amorphous InGaZnO4 of low density (5.24 g/cm³), 10 non-hydroxyl O atoms (those within 4 Å of the defect) at interstitial H (charge -1; as a hydroxyl; nearest metals Zn at 2.4 Å, In at 2.7 Å, Zn at 2.8 Å, In at 2.9 Å and In at 2.9 Å) by r2SCAN (remark: not checked against measurements; a learned potential made the glass; it may ionize in a larger cell; metals trap two of the electrons, and in HSE06 such forms are almost never as stable as charge +1; without the cell's charged background, about 0.2 eV higher per unit of positive charge) -> initial-state contribution to the mean oxygen 1s binding-energy shift from the same atoms in the absence of the defect -0.10 eV
the gas-phase ion-pair formation e⁻ + MoCl2 → MoCl⁺ + Cl⁻ + e⁻ by r2SCAN-D4//ωB97X-D3(BJ) (remark: not checked against measurements) -> thermochemical reaction threshold ΔE(0 K) 8.70 eV
the reaction cyclo[C(CCH2)CHCH(O)CHCHCH]* + O* → cyclo[C(CCH)CHCH(O)CHCHCH]* + OH* on Mo(111) by RPBE//rev-vdW-DF2 -> transition-state energy relative to the separately adsorbed reactants 0.95 eV
diamond (C), lattice vacancy, charge -2, spin 1, about C3v symmetry, nucleus: C with 4 C at 1.49 to 1.55 Å, 1.49 Å from the atom with the most spin, mean of 3 alike by PBEsol on HSE06 geometries (remark: not a gapped ground state in this method) -> ¹³C Fermi contact term a -5.84 MHz, axial component b of the carbon-13 hyperfine tensor (A∥ = a + 2b) 0.73 MHz, Voronoi spin population of the atom 0.003 electrons
vapor-phase elimination of atomic Cl from SO2Cl2 to give SO2Cl by r2SCAN-D4//ωB97X-D3(BJ) (remark: not checked against measurements) -> D_0 2.49 eV
gas-phase DEA reaction ReO2Cl2 + e⁻ → ReOCl2 + O⁻ by B2GP-PLYP-D3(BJ)//ωB97X-D3(BJ) (remark: not checked against measurements) -> thermochemical reaction threshold ΔE(0 K) 4.48 eV
rutile TiO2 with 1 Sn for Ti in 8 formula units, stress-free, space group C2/m, the ideal rutile cell's axes a ≤ b, single domain at 0 K and fixed strain by PBEsol (remark: the same calculation in r2SCAN+rVV10 missed its lab check; undoped rutile TiO2 comes out much too soft) -> smallest principal value of the zero-frequency dielectric tensor 171, intermediate principal static relative permittivity 269, largest principal static dielectric constant 402
GaN with 16.7% cation-site Sc doping in the layered-hexagonal (h-BN-type) phase, layers held planar, clamped to the wurtzite phase's (0001) plane at +1% biaxial strain, one quasi-random Ga40Sc8N48 cell by HSE06 on r2SCAN+rVV10 geometries (remark: not checked against measurements) -> valence band maximum relative to that of the wurtzite film, aligned at the anions 0.61 eV, bottom of the conduction band relative to that in the wurtzite film after aligning at the anion sites 0.30 eV
sublimation Al2(C4H10NO)2(Me)4(s) → Al2(C4H10NO)2(Me)4(g) (C4H10NO has SMILES CNCCC[O-]), molecular crystal, space group P21/c, 2 formula units per primitive cell by rev-vdW-DF2 (remark: this method missed its lab check on differences between like compounds; probably too high, as the crystal has no thermal expansion or disorder) -> Δ_subS at 298 K and 1 bar 231 J/(mol K)
gas-phase reaction WFCl5⁻ → WFCl4⁻ + Cl by ωB97M-V//ωB97X-D3(BJ) (remark: not checked against measurements; far from the other functionals) -> dissociation energy D_0 3.03 eV
monoclinic HfZrO4 (Pc, no. 7), oxygen vacancy next to aluminum substituting for hafnium, polar orthorhombic phase, Hf and Zr in alternate (001) planes, charge 0, spin 1/2, on the O site with 2 Hf and 2 Zr at a mean 2.19 Å, about C1 symmetry, nucleus: Al with 6 O at 1.90 to 2.14 Å, part of the defect, 3.79 Å from the atom with the most spin by r2SCAN on HSE06 geometries -> e²qQ/h of ²⁷Al -4.15 MHz, Voronoi spin population of the atom 0.002 electrons
reaction CH3C(O)O* + O* → CH2C(O)O* + OH* on the Cu(111) surface by r2SCAN+rVV10//rev-vdW-DF2 (remark: the same calculation in rev-vdW-DF2 missed its lab check; no saddle was found on the path) -> energy barrier of the proposed pathway from the isolated adsorbed reactants 1.03 eV
SiCl3CH2CHCH2 on the mixed cobalt/silicon-terminated CoSi (100) surface by r2SCAN+rVV10//rev-vdW-DF2 (remark: the same calculation in rev-vdW-DF2 missed its lab check; an adsorbed state has a lower form, perhaps behind a barrier; the slab's lower magnetic state isn't used) -> binding energy to the surface (negative if bound) -1.84 eV, ΔE_form (ref. CH4(g), SiH4(g), HCl(g), H2(g)) -1.17 eV
TiSi(210) surface reaction CHNH* → CNH* + H* (Si-terminated slab, cell edges b < c < a) by harmonic transition-state theory on RPBE//rev-vdW-DF2 -> log₁₀ of the forward rate constant kf (s⁻¹) at 200 °C 6.2, log₁₀ of the forward rate constant kf (s⁻¹) at 300 °C 7.6, log₁₀ of the forward rate constant kf (s⁻¹) at 400 °C 8.6, common logarithm of the rate constant of the back reaction in s⁻¹ per site, at 300 °C and unit coverages 11.2
Ir(CH2CCH2)(CO)3 adsorbed on Si-terminated IrSi(011) (axes b < a < c) by optB88-vdW//rev-vdW-DF2 (remark: the same calculation in rev-vdW-DF2 missed its lab check) -> formation energy relative to Ir(s), CH4(g), H2O(g) and H2(g) 6.72 eV
H3PO4 binding to [Zr(OH)2(H2O)6]²⁺ in water (giving [Zr(H2PO4)(OH)(H2O)6]²⁺ + H2O), ligand, in any protonation state: phosphate by PBE0-D3(BJ)/SMD//B3LYP-D4 with 12 explicit outer waters (remark: not checked against measurements, and ωB97M-V/SMD's mean absolute error on binding constants is 1.8 log units) -> log K at 25 °C 3.5
the gas-phase reaction Al(N(CH3)2)Cl2 → AlHCl2 + CH3NCH2 by transition-state theory on ωB97M(2)//PBE0-D3(BJ) with Lindemann falloff (remark: the same calculation in ωB97M-V missed its lab check on main-group rates; the saddle lies below the separated products) -> log10(k_uni/s⁻¹) at 300 °C, 100 Pa N2 buffer gas -2.1
wurtzite-type Al0.75Y0.25N(0001) capacitor with Si-terminated CoSi2(111) electrodes at zero bias, 8 cation planes thick, ordered alloy with zigzag chains of the rarer cation, fluorite-type CoSi2 strained to fit the film, abrupt single-domain model, planes counted from the interface that the polarization points away from by r2SCAN+rVV10 (remark: not checked against measurements; an electrode reconstructed) -> out-of-plane polar shift between the cation and anion sublattices at cation layer 1 0.55 Å, out-of-plane polar shift between the cation and anion sublattices at cation layer 2 0.59 Å, out-of-plane polar shift between the cation and anion sublattices at cation layer 3 0.58 Å, out-of-plane polar shift between the cation and anion sublattices at cation layer 4 0.58 Å, out-of-plane polar shift between the cation and anion sublattices at cation layer 5 0.58 Å, out-of-plane polar shift between the cation and anion sublattices at cation layer 6 0.58 Å
an isolated pair of neutral Ni and Tl atoms, lowest electronic state found, relative to the separate atoms by scalar-relativistic PBE0 (remark: not checked against measurements; lacks spin-orbit coupling, which matters here) -> E_int at R = 1.6 Å 11.86 eV, E_int at R = 1.8 Å 3.909 eV, E_int at R = 2 Å 0.314 eV, E_int at R = 2.2 Å -1.269 eV
gas-phase dissociation AlMe2(OCH2CF3) → AlMe2 + OCH2CF3 by PBE0-D3(BJ)//ωB97X-D3(BJ) (remark: not checked against measurements) -> D_0 4.90 eV
a free-standing (011) film of 6 cation layers cut from polar orthorhombic (Pca21) ZrO2, polar axis c, 1×2 cell, with 1 × (O²⁻ added on the positive face and O²⁻ taken off on the negative face) per 76 Å² cell by r2SCAN+rVV10 (remark: not checked against measurements) -> effective coordination number in cation layer 1, counted from the positively polarized surface 5.2, effective coordination number in cation layer 2, counted from the positively polarized surface 6.7, effective coordination number in cation layer 3, counted from the positively polarized surface 6.7, effective coordination number in cation layer 4, counted from the positively polarized surface 6.2, effective coordination number in cation layer 5, counted from the positively polarized surface 6.4, effective coordination number in cation layer 6, counted from the positively polarized surface 5.0
hydroxyl-terminated α-Al2O3(0001) at a bridging OH coverage of 15.3 nm⁻², Cl atom (in Cl2HSi; bonded to Si; accepting an H bond from O; one of 2 alike) of the adsorbed product of the step O-H* + SiHCl3 → O-SiHCl2* + HCl, coverage 0.73 per nm² by HSE06 ΔSCF on r2SCAN+rVV10 geometries (remark: not checked against measurements; the product may have lower forms) -> Cl 2p3/2 BE shift (reference: Cl attached to Si in SiHCl3 vapor) -2.52 eV
the gas-phase reaction GeF4(NMe3) → GeF4 + NMe3 by a collision-limit estimate on CCSD(T)//PBE0-D3(BJ) (remark: not checked against measurements) -> upper-limit estimate of log10(k∞ / s⁻¹) at T = 200 °C 8.3, upper-limit estimate of log10(k∞ / s⁻¹) at T = 300 °C 10.0, upper-limit estimate of log10(k∞ / s⁻¹) at T = 400 °C 11.3
dysprosium-doped tetragonal ZrO2 (space group P42/nmc) with Dy on 6.25% of its cation sites and compensating vacancies on 1.56% of its O sites, stress-free, one quasi-random Zr30Dy2O63 cell by r2SCAN (remark: the same calculation in r2SCAN+rVV10 missed its lab check) -> ΔE relative to the polar Pca2_1 phase 3.6 meV per formula unit
methyl-terminated OSG (SiCOH) with Me/Si ≈ 0.67 (Si27C18O45H54 cell), reaction Si-O + CH3OH → Si-OCH3 + H-O of one molecule with one Si-O bond, at one 1.62 Å bond picked as typical, with the attacked Si bonded to 3 O and 1 C, and the leaving O to 2 Si at an angle of 150° to the bond, with the molecule beside it, before it reacts by r2SCAN+rVV10 (remark: the glass is a bond-switching model) -> distance between the attacked Si and the leaving O 1.62 Å, distance from the molecule-derived O to the attacked Si site 5.77 Å, separation between the incoming molecule's O and the transferred H 0.97 Å, leaving O–transferred H separation 6.95 Å
cleavage of hydrogen from surface-bound CH3CH, with CH2CH and H both staying adsorbed, on Mo5Si3(110) terminated by silicon by optB88-vdW//rev-vdW-DF2 (remark: not checked against measurements) -> ΔrE for separately adsorbed species -0.07 eV
diamond cubic Si, interstitial nitrogen atom next to germanium on a lattice site, charge +1, Cs symmetry, local vibrational mode: the 2nd highest of 2 by RPBE at r2SCAN's lattice -> harmonic frequency calculated in the 64-atom host supercell with one k-point 814 cm^-1
vacancy–adatom pair (V_W with an adjacent H adatom) in isolated single-layer 2H-WSe2 by rev-vdW-DF2 -> favored charge state with the Fermi energy at the gap centre 0.00 e
aqueous oxidation of the Si-H bond of SiH(SiH3)2-H (a cluster model of silicon) by H2O2 with F⁻, 3 further explicit waters, etchant at 1 mol/L, its parts already together, multistep oxidation by r2SCAN-D4/SMD//B3LYP-D4 (remark: this method missed its lab check) -> Gibbs energy of activation at 25 °C taken as the largest increase from the reactants or any preceding minimum 81.0 kJ/mol, lg(k/s⁻¹) per bond from Eyring theory at 25 °C and c(preassociated etchant) = 1 mol/L -1.4
non-crystalline In–Ga–Zn oxide with [In]:[Ga]:[Zn] = 3:1:2, O atom (bonded to 2 In and 1 Zn; 3.48 Å from the defect) at an O vacancy (charge 0; the missing O was bonded to 1 In and 3 Zn; nearest metals In at 1.7 Å, Zn at 2.0 Å, Zn at 2.3 Å, Zn at 2.5 Å and Zn at 3.4 Å) by LAK on r2SCAN geometries (remark: such values missed their lab check; a learned potential made the glass; it may ionize in a larger cell) -> C_Q(¹⁷O) 5.30 MHz
InF3(01-12), ligand transfer F* + AlCl(CH3)2 → CH3* + AlFCl(CH3), which hands CH3 to a top In atom (originally bonded to 6 F), 1.17 nm² cell by rev-vdW-DF2//r2SCAN+rVV10 (remark: not checked against measurements) -> ΔE_ads before reaction (negative if bound) -1.95 eV, net reaction energy including product desorption, relative to the separated reactants -0.58 eV, energy of the adsorbed product state with respect to the separated reactants -2.05 eV, E_des(product) 1.47 eV
diffusion of the Al vacancy along the Σ5 (210)[001] symmetric tilt grain boundary in CsCl-type RuAl by r2SCAN (remark: not checked against measurements; not relaxed in its magnetic state) -> E_seg relative to the same defect in bulk RuAl (negative = bound) -1.03 eV